formula, space group, case, functional, cell volume per atom [Å³ per atom]
hexagonal In1 Pd3 Sn2, P-6m2, at p = 2 GPa, PET-OMat-S (machine-learned potential), 20.6